Computed values

1. PbZr2GeS6Se2 in Cm, #8, -0.5% isotropic strain within the (100) plane: HSE06+D3(BJ) calculated lowest direct bandgap 1.279 eV
2. CdIrNiPb in F-43m: SevenNet-0 (machine-learned potential) (remark: without LO-TO splitting) highest Γ-point phonon frequency 125 cm⁻¹